Within rev-vdW-DF2, Ti(HBr)(NH)Br3 adsorbed on the N/Ti-terminated TiN(100) surface (remark: this method missed its lab check) is found to have a formation energy taking Ti(s), HBr(g), NH3(g) and H2(g) as the reference states of -7.74 eV.
Within r2SCAN+rVV10//rev-vdW-DF2, Mo(cyclo[CCHCHCHCHCH])(CO)3 adsorbed on Mo(110) (remark: the same calculation in rev-vdW-DF2 missed its lab check) is found to have a formation energy taking Mo(s), CH4(g), H2O(g) and H2(g) as the reference states of 8.72 eV.
Within HSE06, an O vacancy near the interface of Al2O3 on Al0.25Ga0.75N(0001) (4.8 Å into the amorphous Al2O3 from interface 1, the Ga face, (0001), of Al0.25Ga0.75N against Al2O3, at a site bonded to 3 Al, Fermi level at the VBM of Al0.25Ga0.75N, against O2 molecules) (remark: one site in one model; a nearby site is lower; a lower state of another sort isn't counted; not converged with the cell's size; a lower structure may be missing; not checked against measurements) is found to have a formation energy of the defect with charge q = +2 of 1.45 eV.
O at an interstitial site in amorphous In-Ga oxide (In:Ga = 1:1 at. ratio) (at a site where it rests at charge 0 as a peroxide ion, with O bonded to Ga at 1.92 Å, Ga at 2.08 Å, In at 2.56 Å, and O bonded to Ga at 2.07 Å, In at 2.12 Å, Fermi level at the conduction band minimum, against ½O2) was studied in r2SCAN (remark: a learned potential made the glass; not checked against measurements, and a related check on crystals missed; a single hole may be bound too weakly; one site in one model), where its formation energy at charge -1 equals 0.47 eV.
IrHCl2* on Ir(111) was studied in RPBE//rev-vdW-DF2 (remark: the same calculation in rev-vdW-DF2 missed its lab check; some starts fell apart, so it may be short-lived), where its ΔEf (vs. Ir(s), HCl(g), H2(g)) equals -0.60 eV.
interstitial O in amorphous In-Ga-Zn oxide (In:Ga:Zn = 2:3:1) (at a site where it rests at charge 0 as a peroxide ion, with O bonded to Ga at 2.11 Å, In at 2.20 Å, In at 2.54 Å, and O bonded to Ga at 2.16 Å, In at 2.17 Å, In at 2.48 Å, Fermi level at the conduction band minimum, against ½O2) was studied in HSE06 (relaxed in HSE06) (remark: a learned potential made the glass; not checked against measurements, and a related check on crystals missed; one site in one model; includes a lasting rearrangement of the glass; a lower form of another sort isn't counted), where its formation energy at charge -1 equals 0.15 eV.
Me-amd adsorbed on Al/Ni-terminated NiAl(110) precovered with 4.3 CN per nm² (0.94 nm² cell, Me-amd: N,N'-dimethylacetamidinate) was studied in optB88-vdW//rev-vdW-DF2 (remark: the same calculation in rev-vdW-DF2 missed its lab check on clean surfaces; the layer rearranges into a higher form than its reference, and a lower one may exist; the search may have missed a lower arrangement of the layer), where its energy of formation from CH4(g), NH3(g) and H2(g) equals 2.70 eV and its change in adsorption energy relative to the clean surface (positive = weaker binding) equals -0.28 eV.
Within HSE06, a-InGaZnO (In:Ga:Zn = 3:1:1) with one O atom replaced by Cl (in place of an O atom that had three In neighbors at 2.06, 2.06 and 2.17 Å, Fermi level at the bottom of the conduction band, with 1/2 Cl2 and 1/2 O2 as references) (remark: a learned potential made the glass; not checked against measurements; one site in one model; includes a lasting rearrangement of the glass) is found to have a formation energy at charge -1 of 2.16 eV.